Calculated properties

| Compound | Symmetry | Theory | Result |
|---|---|---|---|
| orthorhombic K2 Li2 Se1 Te1 | Pmc2_1 | PET-OMAD-S (machine-learned potential) | shear modulus (Hill average) 13.86 GPa; Young's modulus (Hill average) 34.45 GPa; highest zone-centre vibration of the computed cell 312.6 cm⁻¹; energy of mixing from KLiTe and KLiSe in the Pnma structure 13.23 meV/atom; Poisson's ratio (Hill average) 0.242; longitudinal speed of sound in a polycrystal 3.555 km/s |
| AlB3N3As | R3m | GFN1-xTB (tight binding) | shear modulus (Hill average) 84.81 GPa; Young's modulus (Hill average) 223.9 GPa; elastic constant C11 346.6 GPa; elastic constant C12 144.6 GPa; elastic constant C13 95.78 GPa |
| tetragonal Ca2 N1 Sn1 Zn1 | P4/mmm | MACE-MPA-0 (machine-learned potential) | shear modulus (Hill average) 41.81 GPa; Young's modulus (Hill average) 101.7 GPa; elastic constant C11 93.20 GPa; elastic constant C12 23.01 GPa; elastic constant C13 39.58 GPa; elastic constant C33 179.4 GPa |
| tetragonal Rh1 W4 | I4/m | SevenNet-l3i5 (machine-learned potential) | shear modulus (Hill average) 78.67 GPa; Young's modulus (Hill average) 215.6 GPa; elastic constant C11 387.6 GPa; elastic constant C12 200.4 GPa; elastic constant C13 248.2 GPa; elastic constant C33 320.4 GPa |